Simulation summary

| compound | space group | case | functional | remark | result |
|---|---|---|---|---|---|
| SiN2 | Pa-3 | - | DD-r²SCANH | - | calculated band gap E_g 7.30 eV |
| Ti2PtNiAl2 intermetallic | P-6m2, No. 187 | - | LAK | doubtful: it includes the strain energy of another functional's geometry | ΔE_f -0.70 eV atom⁻¹ |
| Y3Co2Zn | P4/mmm | - | DFT (r2SCAN) | - | atomic volume 20.7 Å³ per atom |
| scheelite-type CaMoO4 | - | +1% uniaxial strain along [001] | DFT (PBEsol) | - | total energy per atom referenced to zero strain 0.402 meV per atom; σ_uniaxial (tensile > 0) 1.003 GPa |
| sodium zinc tin chloride (Na2ZnSnCl6) | R3, No. 146 | - | r²SCANh | - | calculated minimum direct band gap 4.146 eV |
| Ba4Zn | I4/m | - | optB88-vdW | - | atomic volume 49.4 Å³ per atom |
| CrRh2 intermetallic | Immm, No. 71 | on the lattice of MoRh2 | DFT (r2SCAN) | doubtful | lowest zone-centre optic mode frequency (negative when imaginary) 109.9 cm^-1 |
| scandium indium aluminum nitride (ScInAl2N4) | P-4m2, No. 115 | - | DFT (r2SCAN) | - | atomic volume 12.6 Å³ per atom |
| SrCd2TeO6 | R-3, No. 148 | - | DFT (r2SCAN) | - | atomic volume 13.9 Å³ per atom |
| rubidium potassium gold antimonide (RbKAuSb) | Ama2, No. 40 | - | DFT (r2SCAN) | - | electron band mass 0.42 m_0 |
| Al2CO | R-3m, No. 166 | +3% biaxial strain in the (11-20) plane, other dimensions held | DFT (PBEsol) | without LO-TO splitting | highest Γ-point phonon frequency 699 cm^-1 |
| barium lutetium oxide (Ba3Lu2O6) | I4/mmm, No. 139 | - | DFT (PBEsol) | - | second-order elastic constant C13 61.53 GPa; second-order elastic constant C33 147.4 GPa; second-order elastic constant C44 38.56 GPa; Poisson's ratio ν_H in the Hill approximation 0.314; polycrystalline longitudinal elastic wave velocity v_l 4.538 km/s; transverse elastic wave velocity in the polycrystal 2.362 km/s |